Task: estimate the rev-vdW-DF2//r2SCAN+rVV10 result for H2O2 adsorbed at aminated monoclinic HfO2(001) (bridging NH2: 3.8 nm⁻², bridging OH: 3.8 nm⁻²) (coverage 0.95 per nm², intact) (remark: not checked against measurements; the surface is metastable, as it has a lower form).
Answer: adsorption energy (negative if bound) -0.92 eV

Task: estimate the PBEsol ΔSCF on HSE06 geometries result for an O atom (bonded to 2 Si at 1.61 to 1.63 Å with an angle of 143°; 4.8 Å from the defect's centre; 1.1 Å into the amorphous SiO2 from the Si0.75Ge0.25/SiO2 interface at the channel's upper face) at a Si vacancy with added 3 H (charge 0; spin moment 1 μB; 2.9 Å into the Si0.75Ge0.25 from the Si0.75Ge0.25/SiO2 interface at the channel's upper face) in a stack of HfO2/SiO2 on Si0.75Ge0.25(001) strained to Si (remark: atoms' shifts narrowly missed their lab check; one small model of the interface; the alloy is an ordered stand-in; the mean of any spin-split line).
Answer: core-level O 1s binding-energy shift (relative to the same atom without the defect) 0.01 eV

Q: What does r2SCAN+rVV10 give for initially bare Al(100), after adsorbing 3.1 Br per nm² (1.27 nm² cell) (remark: a rebuilt layer, which a real surface needn't reach; this method missed its lab check on level shifts)?
A: The work function is 5.05 eV and the change in work function from the unmodified surface is 0.63 eV.

Task: estimate the ωB97X-D3(BJ) result for the product complex (PC) for MoH(O)2Br + H2 → MoH2(O)2 + HBr (protolysis, gas phase) (singlet).
Answer: entropy at 298 K and 1 bar relative to the separated reactants -109.3 J/(mol K) and total Hirshfeld charge on the first reactant's atoms -0.01 e

Task: estimate the DD-PBE0 on HSE06 geometries result for the S_P-Va_Ga associate in gallium phosphide (charge -1, spin 1/2, about Cs symmetry, nucleus: Ga with 4 P at 2.34 to 2.38 Å, 2.34 Å from the atom with the most spin, mean of 2 alike).
Answer: net spin on the atom (in its Voronoi cell) 0.006 electrons

Task: estimate the r2SCAN+rVV10 on rev-vdW-DF2 geometries result for an ordered monolayer of the carboxylic acid C12H24O2 (R-COOH → RCOO* + H*, R = undecyl, H* on a surface anion) on clean rutile TiO2(110) (5.23 molecules per nm², 2 per cell) (remark: this kind of calculation missed its lab check; sensitive to the slab's thickness; such changes were mostly too negative; not every molecule is bonded to the surface; protons moved, so the layer isn't quite the equation's product).
Answer: change in work function on coating (the step in the vacuum level, with no band bending) -2.09 eV

Task: estimate the r2SCAN result for an O atom (neighbours Ga at 1.86 Å (which has 4 O), Ga at 1.87 Å (4 O), In at 2.10 Å (4 O); 2.46 Å from the defect) at interstitial H (charge -1; as H on metal; nearest metals Ga at 1.8 Å, In at 1.9 Å, Ga at 2.8 Å, Ga at 3.0 Å and Zn at 3.2 Å) in amorphous InGaZnO_x (In/Ga/Zn molar ratio 1/4/1) (remark: such values missed their lab check; a learned potential made the glass; usually not the lowest form at this charge).
Answer: quadrupole coupling C_Q of ¹⁷O 3.19 MHz and field-gradient asymmetry η 0.37

Q: What does a mean-field microkinetic model on RPBE//rev-vdW-DF2 (worse than guessing on published processes) give for thermally activated (plasma-free) ALD of Ti5Si3 on Ti5Si3(0001) exposing both Si and Ti, half-cycles in the order TiF4, SiH3CH3 (doses: 10 Pa for 2 s then 100 Pa for 10 s, with 5 s purges) (remark: this model missed its lab check; saturation is unsure, as dense layers rebuild the surface; no growth of Ti5Si3; that may be false, as this functional puts deposition too far uphill; not yet steady)?
A: The net Si growth per cycle (200 °C) is 0.00 atoms/nm² and the net Ti growth per cycle (200 °C) is 0.00 atoms/nm².

Task: estimate the PBEsol result for diffusion of the Mo self-interstitial along the coincidence interface of tetragonal MoSi2(110) with Ru(0001) (matched at 7:19 surface cells, rotated by 4.2°, Ru strained by 1.6% and 1.3%) (remark: the same calculation in r2SCAN missed its lab check; an idealized interface; metastable, as the host can rebuild around the defect; the defect's lowest form includes an antisite, and might come apart).
Answer: segregation energy from the same defect in bulk MoSi2 (negative if bound) -3.52 eV

Task: estimate the LC-ωPBE-D3(BJ)/SMD//B3LYP-D4 result for water-induced Ge–N bond breaking at an oxidized germanium nitride surface under aqueous conditions (cluster model: GeF3-NH2) (3 further explicit waters, in pure water, associative path) (remark: this method missed its lab check).
Answer: Gibbs energy barrier at 25 °C (largest rise from the reactants or any minimum reached first) 80.6 kJ/mol and log10 of the Eyring rate per bond in s⁻¹ (25 °C, in pure water) -1.3

Task: estimate the HSE06 result for a Si vacancy near the interface of SiO2 on 4H-SiC(1-100) (1.1 Å into the 4H-SiC from interface 2, at a site bonded to 3 C + 1 O) (remark: one site in one model; its rebonding leaves an atom further out short of a bond; a broken-symmetry spin state).
Answer: net spin moment (charge state -1) 1 μB, shortest distance across the vacancy, O-C (charge state -1) 2.86 Å and largest Hirshfeld spin of one atom, on C (charge state -1) 0.53 μB

Task: estimate the r2SCAN result for the recoil ejection of F from the surface of monolayer MoS2 decorated with F at 1.4 per nm² (kick along the outward normal to the F atom, which has 1 F-S bond to the surface and is outermost, 1.40 nm² cell at 0 K) (remark: on a coarse k-mesh that may miss the band edges).
Answer: computed band gap of the slab (before the kick) 1.63 eV

Task: estimate the PBEsol result for the band of the O-H stretch of OH bonded to Ga and In (one mode per cell) at the reacting site before the step O-SiH2(NEt2)* + H2O → O-SiH2(OH)* + HNEt2 (earlier: SiH2(NEt2)2 binds at O-H and loses NEt2 as HNEt2) on OH-terminated amorphous InGaZnO4 (6.9 OH nm⁻²) (1.2 nm² cell) (remark: not checked against measurements; one small patch, and a learned potential made the glass; rough, from few k-points).
Answer: infrared intensity (per cell, summed over both in-plane directions) 18 km/mol

Task: estimate the LAK ΔSCF on r2SCAN geometries result for an O atom (neighbours Zn at 1.96 Å (which has 4 O), Zn at 2.01 Å (5 O), Zn at 2.06 Å (5 O), In at 2.11 Å (4 O); 2.49 Å from the defect) at interstitial H (charge -1; as H on metal; nearest metals Zn at 1.7 Å, In at 1.9 Å, Zn at 2.7 Å, Zn at 2.8 Å and Zn at 3.0 Å) in amorphous In-Zn mixed oxide with a molar In-to-Zn ratio of 1:5 (remark: not checked against measurements; a learned potential made the glass; usually not the lowest form at this charge; includes a lasting rearrangement of the glass; without the cell's charged background, about 0.2 eV higher per unit of positive charge).
Answer: core-level O 1s binding-energy shift (relative to its element's mean in the defect-free film) -0.47 eV

Q: What does CCSD(T)//ωB97X-D3(BJ) give for the exchange reaction TiBr4(g) + In(CH3)3(g) → Ti(CH3)Br3(g) + In(CH3)2Br(g) (remark: not checked against measurements)?
A: The reaction enthalpy at 298 K is -14.0 kJ/mol.

Q: What does RPBE//rev-vdW-DF2 give for Al(CH3)3 on I-precovered (6.6 nm⁻²) Al-terminated γ-TiAl(110) (1.37 nm² cell) (remark: the same calculation in rev-vdW-DF2 missed its lab check on clean surfaces; the surface itself rearranges; an adsorbed state may be short-lived; may include a further rebuilding of the surface; it binds differently on the clean surface)?
A: The change in adsorption energy from the clean surface (positive if weaker) is 0.28 eV.

Q: What does PBEsol ΔSCF on r2SCAN+rVV10 geometries give for a surface Cu atom (bonded to 8 Cu, and to Si of the adsorbate; level with the adsorbate-free surface's top heavy atom; one of 2 alike) beside the adsorbed product of the step SiH2Cl2 → SiH2Cl* + Cl* on bare Cu(100) surface (coverage 0.99 per nm²) (remark: its lab check passed, but had no case like this; the product may have lower forms)?
A: The core-level Cu 2p3/2 binding energy (from the Fermi level, calibrated to one measured line) is 932.84 eV and the core-level Cu 2p3/2 binding-energy shift (relative to the substrate's own line) is 0.03 eV.

Q: What does detailed balance with unit sticking on RPBE//rev-vdW-DF2 give for AlH2(CH3O) adsorbed on Al-terminated D023-ZrAl3(110) (remark: the same calculation in rev-vdW-DF2 missed its lab check on binding energies)?
A: The log10 of the desorption rate constant in s⁻¹ (200 °C) is -1.5, the log10 of the desorption rate constant in s⁻¹ (300 °C) is 1.8 and the log10 of the desorption rate constant in s⁻¹ (400 °C) is 4.1.

Task: estimate the TASK on r2SCAN geometries result for Zn2SnO4 (P4122) doped with 3.1×10^21 cm^-3 Sb on Zn sites (12.5% substitution) (periodic array of neutral dopants, site beside 4 O, at the undoped r2SCAN lattice, site symmetry 2, no spin-orbit coupling) (remark: the same calculation in HSE06 missed its lab check).
Answer: computed change in the band gap (undoped host with as many electrons in jellium) -0.104 eV, rise of the absorption edge (undoped host with as many electrons in jellium) 1.738 eV, optical effective mass (undoped host with as many electrons in jellium) 0.605 m_e and unscreened plasma energy (undoped host with as many electrons in jellium) 2.65 eV

Q: What does HSE06 give for the Al_Si-O_i associate in 4H-silicon carbide in P63mc (in its lowest form at each charge) (remark: not checked against measurements)?
A: The transition level above the valence band top at a hydrostatic volume change of -1.5% (0/-1) is 1.376 eV, the transition level above the valence band top at a hydrostatic volume change of +1.5% (0/-1) is 1.342 eV, the transition level above the valence band top at -2% biaxial strain in the (001) plane (0/-1) is 1.706 eV, the transition level above the valence band top at +2% biaxial strain in the (001) plane (0/-1) is 0.952 eV, the transition level above the valence band top at -1% strain under uniaxial stress along [100] in the most favourable orientation (0/-1) is 1.272 eV and the transition level above the valence band top at +1% strain under uniaxial stress along [100] in the most favourable orientation (0/-1) is 1.211 eV.

Q: What does ωB97M-V/SMD//B3LYP-D4 give for the aqueous cleavage of the Si-Ge bond of Si(GeH3)(OH)F-GeH3 (a cluster model of SiGe) by HF (3 further explicit waters, etchant at 1 mol/L, associative path) (remark: this method missed its lab check; in ωB97M-V/SMD it lies below a neighboring minimum, so is no barrier from that side)?
A: The Gibbs energy of the third transition state relative to the separated reactants (2 H transfers, 25 °C) is 38.7 kJ/mol.

Q: What does rev-vdW-DF2//r2SCAN+rVV10 give for the etch step *Zn + *OH + HF(g) + H2O(g) → *Zn-F + H2O(g) + H2O(g) (HF turning OH into H2O, with H2O as the proton's relay) on hydroxylated (0001) surface of wurtzite ZnO, with bridging OH at 5.6 nm⁻² (1.08 nm² cell) (remark: not checked against measurements; other bonds change too; the polar slab has an unscreened field)?
A: The reaction energy (from the separated reactants to the separated products) is -0.27 eV and the reaction energy (from the separated reactants to the adsorbed products, before desorption) is -2.64 eV.

Task: estimate the r2SCAN result for a free-standing (01-12) nanofilm (thickness 0.85 nm) of trigonal Pt2Al3 in P-3m1 (12 atomic layers) (remark: this method missed its lab check on elements' work functions).
Answer: work function 4.71 eV

Task: estimate the r2SCAN+rVV10 result for Ti(NMe2)4 adsorbed on Si(110), with one H on each top Si atom (coverage 0.80 per nm², intact).
Answer: shortest nonbonded distance from adsorbate H to surface Si 2.99 Å and largest change in Ti-N bond length on adsorption -0.018 Å